compound, space group, case, method, result
Mn4FePtCo4, "P4mm, #99", -, DFT-r2SCAN, elastic constant C13 143.9 GPa; elastic constant C33 240.2 GPa; elastic constant C44 135.7 GPa; largest spin moment on one atom 3.300 μB; Poisson's ratio (Hill average) 0.272; longitudinal speed of sound in a polycrystal 5.620 km/s
CsGeSb, "P63mc, #186", -, DFT-r2SCAN, elastic constant C13 14.58 GPa; elastic constant C33 50.08 GPa; elastic constant C44 17.04 GPa; Poisson's ratio (Hill average) 0.239; longitudinal speed of sound in a polycrystal 3.170 km/s; transverse speed of sound in a polycrystal 1.856 km/s
MoS2, R-3m, -, rVV10, elastic constant C13 21.05 GPa; elastic constant C33 66.03 GPa; elastic constant C44 14.92 GPa; Poisson's ratio (Hill average) 0.214
Ag2MoTe4, "I-42m, #121", -, r2SCAN+rVV10, elastic constant C13 13.38 GPa; elastic constant C33 28.99 GPa; elastic constant C44 12.48 GPa; Poisson's ratio (Hill average) 0.255
Sr2Ag2MgO2Se2, I4/mmm, -, DFT-PBEsol, elastic constant C13 43.57 GPa; elastic constant C33 95.72 GPa; elastic constant C44 38.76 GPa; Poisson's ratio (Hill average) 0.257; longitudinal speed of sound in a polycrystal 4.596 km/s; transverse speed of sound in a polycrystal 2.629 km/s
GdCoGe3, "I4mm, #107", -, DFT-r2SCAN, elastic constant C13 67.61 GPa; elastic constant C33 185.3 GPa; elastic constant C44 49.29 GPa; largest spin moment on one atom 7.074 μB; Poisson's ratio (Hill average) 0.280; longitudinal speed of sound in a polycrystal 4.708 km/s
Ba2CoNiSb2, "P-6m2, #187", -, DFT-PBEsol, elastic constant C13 31.47 GPa; elastic constant C33 80.02 GPa; elastic constant C44 26.93 GPa; largest spin moment on one atom 1.159 μB; Poisson's ratio (Hill average) 0.317; longitudinal speed of sound in a polycrystal 3.652 km/s
Zr2FeIr2CoGa2, P-4m2, -, DFT-PBEsol, elastic constant C13 176.5 GPa; elastic constant C33 261.3 GPa; elastic constant C44 94.16 GPa; largest spin moment on one atom 0.994 μB; Poisson's ratio (Hill average) 0.348; longitudinal speed of sound in a polycrystal 5.044 km/s
ZnIrF6, "R-3, #148", -, DFT-PBEsol, elastic constant C13 32.62 GPa; elastic constant C33 82.59 GPa; elastic constant C44 36.51 GPa; largest spin moment on one atom 0.547 μB; Poisson's ratio (Hill average) 0.222; longitudinal speed of sound in a polycrystal 3.236 km/s
Pb3H4Br2, "P-3m1, #164", -, DFT-r2SCAN, elastic constant C13 8.70 GPa; elastic constant C33 20.62 GPa; elastic constant C44 5.19 GPa
Sn2SeO5, "P-421c, #114", -, DFT-PBEsol, elastic constant C13 14.24 GPa; elastic constant C33 61.86 GPa; elastic constant C44 14.39 GPa; Poisson's ratio (Hill average) 0.204; longitudinal speed of sound in a polycrystal 2.630 km/s; transverse speed of sound in a polycrystal 1.603 km/s
LiSr2AuO4, "P4/mmm, #123", -, DFT (LDA), elastic constant C13 40.78 GPa; elastic constant C33 176.9 GPa; elastic constant C44 44.81 GPa; Poisson's ratio (Hill average) 0.277; longitudinal speed of sound in a polycrystal 5.143 km/s; transverse speed of sound in a polycrystal 2.857 km/s
ordered Sr0.8Ba0.2S, "I4/mmm, #139", -, DFT-r2SCAN, elastic constant C13 18.58 GPa; elastic constant C33 113.5 GPa; elastic constant C44 25.07 GPa; Poisson's ratio (Hill average) 0.235; longitudinal speed of sound in a polycrystal 5.005 km/s; transverse speed of sound in a polycrystal 2.947 km/s
CoPtNi2, "P4/mmm, #123", -, DFT-PBEsol, elastic constant C13 190.2 GPa; elastic constant C33 329.6 GPa; elastic constant C44 151.4 GPa; largest spin moment on one atom 1.778 μB; magnetocrystalline anisotropy (positive for an easy axis) -0.423 meV/atom; magnetocrystalline anisotropy per volume (positive for an easy axis) -5.799 MJ/m³
Ti2WMn3, "P4/mmm, #123", -, DFT-PBEsol, elastic constant C13 122.0 GPa; elastic constant C33 426.3 GPa; elastic constant C44 70.80 GPa; largest spin moment on one atom 0.480 μB; Poisson's ratio (Hill average) 0.311; longitudinal speed of sound in a polycrystal 6.157 km/s
ScAsO3, "R3m, #160", -, DFT (LDA), elastic constant C13 61.76 GPa; elastic constant C33 98.88 GPa; elastic constant C44 25.22 GPa; Poisson's ratio (Hill average) 0.349; longitudinal speed of sound in a polycrystal 5.944 km/s; transverse speed of sound in a polycrystal 2.865 km/s
MoCo5Si4, "P4/mmm, #123", -, DFT-PBEsol, elastic constant C13 238.2 GPa; elastic constant C33 289.8 GPa; elastic constant C44 107.1 GPa; largest spin moment on one atom 0.502 μB; Poisson's ratio (Hill average) 0.363; longitudinal speed of sound in a polycrystal 6.740 km/s
PtZr3S6Se2, "R-3m, #166", -, DFT-r2SCAN, elastic constant C13 22.76 GPa; elastic constant C33 82.21 GPa; elastic constant C44 20.83 GPa; Poisson's ratio (Hill average) 0.258; longitudinal speed of sound in a polycrystal 3.977 km/s; transverse speed of sound in a polycrystal 2.273 km/s
CsBaBi, "P4/nmm, #129", at 3 GPa, DFT-PBEsol, elastic constant C13 19.34 GPa; elastic constant C33 35.94 GPa; elastic constant C44 0.72 GPa; Poisson's ratio (Hill average) 0.428; longitudinal speed of sound in a polycrystal 2.128 km/s; transverse speed of sound in a polycrystal 0.757 km/s
KIrS2, "P-3m1, #164", -, DFT (LDA), elastic constant C13 44.56 GPa; elastic constant C33 120.3 GPa; elastic constant C44 35.42 GPa; Poisson's ratio (Hill average) 0.275; longitudinal speed of sound in a polycrystal 4.765 km/s; transverse speed of sound in a polycrystal 2.653 km/s
Mn2FeIr2CoAl2, "P-4m2, #115", -, DFT-PBEsol, elastic constant C13 196.2 GPa; elastic constant C33 296.2 GPa; elastic constant C44 157.8 GPa; largest spin moment on one atom 2.826 μB; Poisson's ratio (Hill average) 0.312; longitudinal speed of sound in a polycrystal 5.691 km/s
InScZnO4, R3m, -, DFT-PBEsol, elastic constant C13 95.59 GPa; elastic constant C33 227.0 GPa; elastic constant C44 51.46 GPa; Poisson's ratio (Hill average) 0.347; longitudinal speed of sound in a polycrystal 6.457 km/s; transverse speed of sound in a polycrystal 3.127 km/s
Sc2HfIn, "P4/mmm, #123", -, DFT-PBEsol, elastic constant C13 69.82 GPa; elastic constant C33 100.4 GPa; elastic constant C44 80.01 GPa; Poisson's ratio (Hill average) 0.255; longitudinal speed of sound in a polycrystal 4.447 km/s; transverse speed of sound in a polycrystal 2.551 km/s
Pd4CoNiIn6, "I4/mmm, #139", -, DFT-PBEsol, elastic constant C13 124.0 GPa; elastic constant C33 162.6 GPa; elastic constant C44 65.88 GPa; largest spin moment on one atom 0.728 μB; Poisson's ratio (Hill average) 0.366; longitudinal speed of sound in a polycrystal 4.291 km/s